Computed values

Formula & Space group & Case & Theory & Remark & Result \\
\hline
O₈SiTiZr₂ & C2/m & - & GGA-PBE & - & volume per atom 11.2 Å³/atom \\
otavite (CCdO₃) & R3̄c & carbon-site boron (B_{C}), B doping level: 25% & GGA-PBEsol & doubtful & net spin magnetic moment per cell 0.440 μB; maximum spin magnetic moment on a single atom 0.097 μB \\